Computed values

According to r2SCAN+D3(BJ), Ca4SO3Cl4 in C2 (remark: doubtful: the cell and its end members may not have kept one structure) has a mixing energy relative to CaOCl and CaSCl in the C2/m structure of 10.77 meV atom⁻¹.